Computed values

With RPBE//rev-vdW-DF2, we obtain for Ir(100) with adsorbed SiHF (remark: the same calculation in rev-vdW-DF2 missed its lab check) a formation energy (against HF(g), SiH4(g) and H2(g)) of -2.59 eV.

With RPBE//rev-vdW-DF2, we obtain for OH adsorbed on Mo(110) precovered with 2.3 acac per nm² (1.75 nm² cell, acac: acetylacetonate) (remark: the same calculation in rev-vdW-DF2 missed its lab check on clean surfaces; the layer rearranges into a lower form than its reference) a formation energy (against H2O(g) and H2(g)) of -0.63 eV.

Calculations on Ge on Si's site near the interface of SiO2 on Si0.75Ge0.25(001) strained to Si (3.3 Å into the amorphous SiO2 from interface 2, at a site bonded to 4 O, Fermi level at the VBM of Si0.75Ge0.25, against Ge and Si) with r2SCAN (remark: one site in one model; not checked against measurements) yield a formation energy (charge 0) of 3.77 eV.

With r2SCAN+rVV10//rev-vdW-DF2, we obtain for Ni(CH3CH(CH3)NC(CH3)NC(CH3)CH3)(iPr-amd) adsorbed on Al-terminated NiAl(100) (iPr-amd: N,N'-diisopropylacetamidinate) (remark: the same calculation in rev-vdW-DF2 missed its lab check) a formation energy (against Ni(s), CH4(g), NH3(g) and H2(g)) of 11.43 eV.

Calculations on adsorbed CH$_{3}$CHI on Ru(0001) with preadsorbed CO at 9.8 per nm² (cell cross-section 1.02 nm^2) with optB88-vdW//rev-vdW-DF2 (remark: the same calculation in rev-vdW-DF2 missed its lab check on clean surfaces; an adsorbed state may be short-lived) yield a formation energy (against CH4(g), HI(g) and H2(g)) of 1.15 eV and a change in adsorption energy from the clean surface (positive if weaker) of -0.85 eV.

Calculations on SiH$_{2}$I adsorbed on Si-terminated CoSi$_{2}$(111) precovered with 3.4 ethylcyclopentadienyl (EtCp) per nm² (cell cross-section 1.49 nm^2) with optB88-vdW//rev-vdW-DF2 (remark: the same calculation in rev-vdW-DF2 missed its lab check on clean surfaces; the layer rearranges into a higher form than its reference, and a lower one may exist; the layer has a lower arrangement that the search missed) yield a formation energy (against SiH4(g), HI(g) and H2(g)) of -1.54 eV.

Calculations on AlH$_{3}$F/RuAl(110) with mixed Al/Ru termination with optB88-vdW//rev-vdW-DF2 (remark: the same calculation in rev-vdW-DF2 missed its lab check) yield a formation energy (against Al(s), HF(g) and H2(g)) of -4.03 eV.

Calculations on interstitial O in amorphous InGaZnO4 of low density (5.24 g/cm³) (at a site where it rests at charge 0 as a peroxide ion, with O bonded to Ga at 1.89 Å, Zn at 2.11 Å, and O bonded to Ga at 1.93 Å, Zn at 2.18 Å, Fermi level at the conduction band minimum, against ½O2) with HSE06 (relaxed in HSE06) (remark: a learned potential made the glass; not checked against measurements, and a related check on crystals missed; one site in one model; includes a lasting rearrangement of the glass) yield a formation energy (charge -2) of -1.60 eV.

With DD-PBE0, we obtain for interstitial Cl in amorphous In-Ga-Zn oxide (In:Ga:Zn = 1:1:2) (at a site where it rests at charge -1 as a chloride ion, with Cl bonded to Zn at 2.34 Å, Zn at 2.38 Å, Fermi level at the conduction band minimum, against ½Cl2) (remark: a learned potential made the glass; not checked against measurements; one site in one model) a formation energy (charge -1) of -2.12 eV.

Calculations on interstitial oxygen near the interface between amorphous HfO$_{2}$ and the underlying amorphous InGa$_{3}$Zn$_{2}$O$_{8}$ (depth 0.7 Å in a-HfO$_{2}$ from interface 1, 2 O bonds at charge +2, 2 Hf + 2 Zn bonds at charge -2, Fermi level at the a-InGa$_{3}$Zn$_{2}$O$_{8}$ valence-band maximum, referenced to O$_{2}$ molecules) with HSE06 (remark: one site in one model; includes a wider rearrangement of the stack; not converged with the cell's size; not checked against measurements) yield a formation energy (charge 0) of 0.70 eV.